We ran DFT (PBEsol) on monoclinic InAl₂As₂Sb (Cm) and found that its volume is 26.4 Å³/atom. We ran PET-OMat-S (machine-learned potential) on SiGe7 (P-43m) and found that its volume is 23.4 Å³/atom. When a 2D sheet of monoclinic NbMoS₄ (Cm) (2-layer) is calculated with DFT (PBE) (remark: doubtful), the vacuum work function is 5.91 eV. When monoclinic Y₃ScAl₂N₆ (C2) is calculated with DFT (PBE), the volume is 12.3 Å³/atom. When monoclinic Zn₇CdS₂Se₂Te₄ (Pm) is calculated with DFT (PBEsol), the average bond length from Cd to its 4 closest atoms is 2.592 angstrom and the average bond length from Zn to its 4 closest atoms is 2.529 angstrom. When TiSSe (P3m1) is calculated with DFT-LDA, the near-Fermi-level density of states (DOS, window half-width ≈ 0.4 eV) is 0.305 states/eV per atom. When the (0 1 0) surface plane of orthorhombic TiTaAl₄ (Amm2) (d_slab = 7.9 Å) is calculated with PET-OMAD-S (machine-learned potential), the surface energy is 1.90 J m-2. We ran DFT (PBE) on the (1 1 0) surface plane of orthorhombic HfGeTe₄ (Cmc2₁) (d_slab = 3.8 Å) and found that its electron affinity (EA) is 3.77 eV.